DFT results

monoclinic HfO2 (space group P2_1/c), complex of a substitutional lanthanum impurity at the hafnium site and a substitutional tungsten impurity at the hafnium site, charge 0, spin 1/2, about C1 symmetry, nucleus: O with 1 W at 1.94 Å and 2 Hf at 2.16 to 2.17 Å, 1.94 Å from the atom with the most spin / HSE06 / oxygen-17 hyperfine interaction tensor eigenvalue closest to zero: 6.83 MHz / ¹⁷O HFC principal value Aii (second largest in magnitude): -8.44 MHz / largest-magnitude principal value of the ¹⁷O hyperfine tensor: 10.4 MHz / A_iso^core(¹⁷O): 1.44 MHz
amorphous indium gallium zinc oxide with an atomic ratio of In:Ga:Zn = 1:4:1, O atom (bonded to 3 Ga and 1 Zn; to 3 Ga without the defect; 3.04 Å from the defect) at interstitial H (charge -1; as H on metal; nearest metals Ga at 1.5 Å, Ga at 2.6 Å, Ga at 2.6 Å, In at 2.9 Å and Zn at 3.2 Å) / r²SCAN (remark: not checked against measurements; a learned potential made the glass; usually not the lowest form at this charge; includes a lasting rearrangement of the glass; without the cell's charged background, about 0.2 eV higher per unit of positive charge; with the core hole its sign may differ) / initial-state oxygen 1s core-electron binding energy minus its mean value in the film without defects: -0.08 eV / initial-state O 1s core-level binding energy shift relative to the same atom in the defect-free structure: -0.28 eV
Ge–Ge bond scission by NH2O⁻ in water for the germanium model cluster GeH(GeH3)(OH)–GeH3, microsolvated by 3 extra waters, 1 mol/L etchant, associative route / LC-ωPBE-D3(BJ)/SMD//B3LYP-D4 (remark: this method missed its lab check) / Gibbs free energy of the reactant complex relative to the separated reactants at 25 °C: 4.7 kJ/mol / Gibbs free energy of the first intermediate (adduct) relative to the separated reactants at 25 °C: 13.5 kJ/mol / G_rel of intermediate 2 after bond scission and attachment of a new group to the center (25 °C, reference: separated reactants): 64.0 kJ/mol / free energy of the third activated complex (H transfer) relative to the sum of the individual reactant free energies at 25 °C: 82.2 kJ/mol / free energy of the product complex with respect to the isolated reactants at 25 °C: 10.7 kJ/mol
amorphous ternary oxide containing indium and gallium in a mole ratio of 1 to 5, O atom (bonded to 1 In and 2 Ga; 3.47 Å from the defect) at an O vacancy holding one H (charge -1; as H on metal; the missing O was bonded to 4 Ga; nearest metals Ga at 1.4 Å, Ga at 1.8 Å, Ga at 2.3 Å, Ga at 2.5 Å and Ga at 3.3 Å) / r²SCAN (remark: such values missed their lab check; a learned potential made the glass; it may ionize in a larger cell; metals trap two of the electrons, and in HSE06 such forms are almost never as stable as charge +1) / ¹⁷O quadrupole coupling constant (C_Q): 6.02 MHz / asymmetry parameter η of the electric field gradient tensor: 0.55
diamond-cubic Ge (space group Fd-3m), P on Ge's site next to a vacancy of Ge, net spin 1 μB at charge 0 and 0 μB at charge -1 / HISS (remark: the spin is unsure; this method missed its lab check) / (0/1−) charge transition level above the VBM: 0.40 eV / (0/1−) charge transition level below the CBM: 0.66 eV
initially bare Al(111), then modified (added F: 4.8 per nm²), recoil ejection of AlF from the surface, kick along the outward normal to the group AlF as a whole with ligands that it shared with its neighbours, which has 8 Al-Al and 1 F-Al bonds to the surface and whose Al lies 4.36 Å below the highest atom, 0.83 nm² cell at 0 K, one trajectory after a recoil of 5.486 eV / r2SCAN molecular dynamics / ΔE_pot at 154.19 fs: 4.34 eV / ΔE_pot at 190.15 fs: 4.28 eV / ΔE_pot at 229.38 fs: 4.56 eV / ΔE_pot at 275.14 fs: 4.54 eV
amorphous In-Ga-Zn oxide (In:Ga:Zn = 1:1:2), Zn atom (bonded to 4 O; 3.07 Å from the defect) at interstitial H (charge +1; as a hydroxyl; nearest metals Zn at 2.3 Å, Zn at 2.4 Å, Ga at 2.8 Å, Zn at 3.1 Å and Ga at 3.2 Å) / HSE06 on r2SCAN geometries (remark: such values missed their lab check; a learned potential made the glass) / C_Q(⁶⁷Zn): 50.7 MHz
gas-phase dissociative ionization e⁻ + Zr(NH2)(NMe2)2 → Zr(NH2)(NMe2) + NMe2⁺ (rearranged) + 2 e⁻ / ωB97M-V//ωB97X-D3(BJ) (remark: not checked against measurements; a ground state's spin is unsure; spin-contaminated) / thermodynamic threshold energy at 0 K: 9.69 eV
FeF3(01-12) at its fivefold site, reaction FeCl* + F* + HCl(g) → FeCl2* + HF(g) at a top Fe atom (originally bonded to 5 F), in-plane supercell area: 1.33 nm2 / rev-vdW-DF2//r2SCAN+rVV10 (remark: not checked against measurements; a state may be metastable) / ligand uptake energy (negative = exothermic): 0.19 eV
bare (10-10)-oriented β-Si3N4 surface, N atom (in C6H17HfN3; bonded to 2 C and Hf; one of 2 alike) of reacted Hf(NMe2)4 (split into C6H17HfN3 (on N and Si), H (on N) and C2H6N (on Si)), surface concentration Γ = 0.76 nm⁻² / PBEsol ΔSCF on r2SCAN+rVV10 geometries (remark: not checked against measurements; other products may be lower) / N 1s binding energy shift relative to N bonded to 2 C and one Hf in gas-phase TDMAH: 0.95 eV
amorphous ternary oxide containing indium and zinc in a mole ratio of 1 to 3, O atom (bonded to 1 In and 3 Zn; 2.62 Å from the defect) at an O vacancy (charge 0; the missing O was bonded to 1 In and 3 Zn; nearest metals Zn at 1.8 Å, Zn at 1.9 Å, In at 2.2 Å, Zn at 2.8 Å and Zn at 3.4 Å) / HSE06 on r2SCAN geometries (remark: such values missed their lab check; a learned potential made the glass) / ¹⁷O quadrupole coupling constant (C_Q): -1.68 MHz
transition-state structure for F diffusing into the Ir(100) slab, areal density 1.7 F nm⁻², hop between the lowest-energy on-surface site and the lowest-energy site 2.15–4.3 Å beneath the surface / rev-vdW-DF2 (remark: the real surface reconstructs, unlike this one; the saddle leads to a state with a displaced host atom) / nearest F–Ir separation: 2.14 Å